Computed values

[DFT-PBE] MnBi₂Te₄, two-dimensional structure, strained +3% along both in-plane axes: conduction band minimum below the vacuum level = 4.29 eV
[DFT (r2SCAN)] AlIn₄GaTe₃Se₃, two-dimensional structure, strained -0.75% along both in-plane axes (remark: doubtful): conduction band minimum below the vacuum level = 3.67 eV